Simulation summary

crystal, system, method, remark, axial ¹⁸¹Ta hyperfine coupling b (A∥ = a + 2b) [MHz]
ferroelectric orthorhombic hafnium oxide, "Sr at the Hf position neighboring Ta at the Hf position, charge -2, spin 1/2, about C1 symmetry, nucleus: Ta with 7 O at 1.90 to 2.30 Å, part of the defect and with the most spin", PBEsol on HSE06 geometries, "transition-metal guests' couplings missed their lab check; the electron may be partly the host's own; the orbital term is left out, and may be large; the isotropic part lacks core polarization", -67.0